V3WC4 [Pmm2] by AM05 → density of states within about 0.2 eV of the Fermi level 0.922 states/eV per atom
TiPdSi [P-62m] by LDA → density of states within about 0.2 eV of the Fermi level 0.578 states/eV per atom
Ru5W [P-62m] by optB88-vdW → density of states within about 0.2 eV of the Fermi level 0.811 states/eV per atom
TiNbMoCo [F-43m] by BEEF-vdW → density of states within about 0.2 eV of the Fermi level 0.559 states/eV per atom, spin polarisation near the Fermi level 41.12 %, largest spin moment on one atom 0.476 μB
InLa7 [Fm-3m], uniaxial [110] strain of +4.5% by LDA → density of states within about 0.2 eV of the Fermi level 1.306 states/eV per atom
HfTa2W3 [Cmm2] by LDA → density of states within about 0.2 eV of the Fermi level 0.884 states/eV per atom
Zn3AuCu2 [P4/mmm] by PBEsol → density of states within about 0.2 eV of the Fermi level 0.249 states/eV per atom, Drude plasma energy (mean over directions) 8.626 eV, Drude plasma energy (in the basal plane) 8.769 eV, Drude plasma energy (along c) 8.334 eV, resistivity times mean free path, ρλ (mean over directions) 8.380 10⁻¹⁶ Ω m², resistivity times mean free path, ρλ (in the basal plane) 7.992 10⁻¹⁶ Ω m²
TiCuAl [Immm], on the lattice of TiAuAl by SCAN → density of states within about 0.2 eV of the Fermi level 0.896 states/eV per atom
AlNi2Sr [R-3m] by LDA → density of states within about 0.2 eV of the Fermi level 0.551 states/eV per atom, mean Fermi velocity 4.341 10⁵ m/s
V4Mo [R-3m], at 8 GPa by TM → density of states within about 0.2 eV of the Fermi level 1.358 states/eV per atom
CaScPt2Al [I-4m2] by r²SCAN → density of states within about 0.2 eV of the Fermi level 0.507 states/eV per atom, Drude plasma energy (mean over directions) 4.128 eV, Drude plasma energy (in the basal plane) 4.125 eV, Drude plasma energy (along c) 4.134 eV, resistivity times mean free path, ρλ (mean over directions) 16.03 10⁻¹⁶ Ω m², resistivity times mean free path, ρλ (in the basal plane) 15.98 10⁻¹⁶ Ω m²
InCu2Ba2 [Immm] by r2SCAN+SOC → density of states within about 0.2 eV of the Fermi level 0.672 states/eV per atom